Y$_5$GeSe$_4$ [Immm, no. 71] by r²SCAN => modulus of elasticity in shear 47.0 GPa, Young's modulus 118 GPa, Poisson ratio 0.25, density ρ 5.69 g/cm³, B 79.3 GPa, Ranganathan–Ostoja-Starzewski anisotropy index 1.3
MnFe$_3$Cr$_2$P$_6$O$_{24}$ [P1, no. 1] by r²SCAN+U => modulus of elasticity in shear 42.5 GPa, Young's modulus 117 GPa, Poisson ratio 0.38, density ρ 3.53 g/cm³, B 154 GPa, Ranganathan–Ostoja-Starzewski anisotropy index 2.3
Sc4CON2 [I4/mmm] by r²SCAN => modulus of elasticity in shear 156 GPa, Young's modulus 369 GPa, Poisson ratio 0.18, density ρ 4.21 g/cm³, B 195 GPa, Ranganathan–Ostoja-Starzewski anisotropy index 0.02
PdRh$_2$CaB [P4/mmm, no. 123] by r²SCAN => modulus of elasticity in shear 68.3 GPa, Young's modulus 179 GPa, Poisson ratio 0.31, density ρ 8.14 g/cm³, B 157 GPa, Ranganathan–Ostoja-Starzewski anisotropy index 0.70
InLaCa$_2$N [P4/mmm, no. 123] by r²SCAN+rVV10 => modulus of elasticity in shear 38.8 GPa, Young's modulus 95.8 GPa, Poisson ratio 0.23, density ρ 4.67 g/cm³, B 59.3 GPa, Ranganathan–Ostoja-Starzewski anisotropy index 0.16
Zr$_6$C$_5$ [C2/m, no. 12] by r²SCAN => modulus of elasticity in shear 147 GPa, Young's modulus 352 GPa, Poisson ratio 0.19, density ρ 6.39 g/cm³, B 192 GPa, Ranganathan–Ostoja-Starzewski anisotropy index 0.02
Ir$_3$Ti$_5$ [P4/mmm, no. 123] by r²SCAN => modulus of elasticity in shear 75.6 GPa, Young's modulus 202 GPa, Poisson ratio 0.33, density ρ 11.2 g/cm³, B 200 GPa, Ranganathan–Ostoja-Starzewski anisotropy index 1.4
Ga$_8$Pt$_2$Ir [C2/m, no. 12] by r²SCAN => modulus of elasticity in shear 48.1 GPa, Young's modulus 126 GPa, Poisson ratio 0.31, density ρ 10.5 g/cm³, B 108 GPa, Ranganathan–Ostoja-Starzewski anisotropy index 1.6
C14 Mg$_2$Lu [P6$_3$/mmc, no. 194] by r²SCAN => modulus of elasticity in shear 29.6 GPa, Young's modulus 73.6 GPa, Poisson ratio 0.24, density ρ 5.01 g/cm³, B 47.5 GPa, Ranganathan–Ostoja-Starzewski anisotropy index 0.07
Ti$_3$AlN$_4$ [Pm$\bar{3}$m, no. 221] by r²SCAN => modulus of elasticity in shear 200 GPa, Young's modulus 487 GPa, Poisson ratio 0.22, density ρ 5.07 g/cm³, B 287 GPa, Ranganathan–Ostoja-Starzewski anisotropy index 0.00
Sr2CaPN [P4/mmm] by r²SCAN => modulus of elasticity in shear 47.0 GPa, Young's modulus 111 GPa, Poisson ratio 0.18, density ρ 3.58 g/cm³, B 58.0 GPa, Ranganathan–Ostoja-Starzewski anisotropy index 0.20
Ba2Ni3As4 [Fmmm] by r²SCAN => modulus of elasticity in shear 17.0 GPa, Young's modulus 45.0 GPa, Poisson ratio 0.33, density ρ 6.07 g/cm³, B 40.0 GPa, Ranganathan–Ostoja-Starzewski anisotropy index 3.3
SrSiTeO6 [P-31c] by r²SCAN => modulus of elasticity in shear 63.7 GPa, Young's modulus 163 GPa, Poisson ratio 0.28, density ρ 4.88 g/cm³, B 112 GPa, Ranganathan–Ostoja-Starzewski anisotropy index 1.3
rock-salt ScS by r²SCAN => modulus of elasticity in shear 58.9 GPa, Young's modulus 149 GPa, Poisson ratio 0.27, density ρ 3.62 g/cm³, B 107 GPa, Ranganathan–Ostoja-Starzewski anisotropy index 1.5; vs measured: density 3.66 g/cm³ (x-ray)
LaAlSi [I-4m2] by r²SCAN => modulus of elasticity in shear 58.4 GPa, Young's modulus 141 GPa, Poisson ratio 0.21, density ρ 4.66 g/cm³, B 80.1 GPa, Ranganathan–Ostoja-Starzewski anisotropy index 0.32
Al$_5$Ru$_6$Nb [Cmmm, no. 65] by r²SCAN => modulus of elasticity in shear 117 GPa, Young's modulus 301 GPa, Poisson ratio 0.28, density ρ 8.42 g/cm³, B 229 GPa, Ranganathan–Ostoja-Starzewski anisotropy index 0.02